Computed values

PBEsol gives orthorhombic Rh$_2$SrB$_2$ (No. 70) a DOS near E$_F$ (about ±0.2 eV) of 0.205 states/eV per atom.
PET-MAD-S 1.6 (machine-learned potential) predicts that orthorhombic MgCaSrPSb (No. 36) has a heat of formation of -1.19 eV atom⁻¹.
PBEsol predicts that orthorhombic MoW$_4$Ta$_3$ (No. 25) has a mean atomic volume of 16.6 Å^3/atom.
PBEsol predicts that InAl3P3Sb (Pmm2) (-1.5% biaxial strain in the (001) plane) has a mean atomic volume of 23.3 Å^3/atom.